First-principles data

We ran PBEsol on TiMnSb (space group P4/nmm) and found that its ΔE_f is -0.37 eV per atom. When NpAsS (space group P4/nmm, tetragonal) is calculated with r2SCAN+SOC, the density of states within about 0.2 eV of the Fermi energy is 0.668 states/eV per atom, the largest on-site spin moment is 3.524 μB and the largest orbital moment magnitude on any atom is 1.412 μB. We ran MACE-MPA-0 (machine-learned potential) on RuAuCd2In2 (space group P4/mmm, tetragonal) and found that its second-order elastic constant C44 is 14.61 GPa, its ν_VRH is 0.400, its polycrystalline longitudinal sound velocity is 2.991 km s⁻¹, its polycrystalline shear wave velocity is 1.221 km s⁻¹ and its Debye characteristic temperature from elastic data is 144.4 K. We ran HSEsol on ordered GeSe0.5Te0.5 (space group Pmn21, orthorhombic) and found that its computed E_g (direct) is 1.000 eV.